First-principles data

La₄Ni₃O₈ (space group I4/mmm) by r²SCAN+U => formation energy -2.7 eV per atom
Ba₁₁Sr₄LuO₁₆ (space group I4/mmm) by r²SCAN0 => formation energy -2.8 eV per atom
AgCd₂InSe₄ (space group I4̄2m) by r²SCAN => formation energy -0.6 eV per atom
Nb₅Al (space group Cmmm) by r²SCAN+rVV10 => formation energy -0.1 eV per atom
low-temperature Ag₇PS₆ argyrodite by r²SCAN => formation energy -0.2 eV per atom
alpha-GeS by r²SCAN+rVV10 => formation energy -0.3 eV per atom [observed: formation enthalpy -69 kJ/mol (298 K)]
TaS (space group P-6m2) by r²SCAN+rVV10 => formation energy -0.8 eV per atom
Li₂Mn₅F₁₂ (space group C2/m) by r²SCAN+U => formation energy -3.0 eV per atom
Sc₆GeSe₅ (space group C2/m) by r²SCAN => formation energy -1.7 eV per atom
Pt₂PdSi (space group Pnma) by r²SCAN => formation energy -0.6 eV per atom
ZnMnTeO₆ (space group P312) by r²SCAN+U+rVV10 => formation energy -1.5 eV per atom
WTc₂Si (space group Fm3̄m) by r²SCAN => formation energy -0.3 eV per atom
GaPSe2S2 (space group P222) by HSE06+D3 => formation energy -0.4 eV per atom
Pb8Ge7VF48 (space group P-1) by PBE0 => formation energy -2.6 eV per atom
CuHg₂AlSe₄ (space group I4̄) by r²SCAN+rVV10 => formation energy -0.5 eV per atom
RbYTe2 (space group P63/mmc) by r²SCAN+rVV10 => formation energy -1.7 eV per atom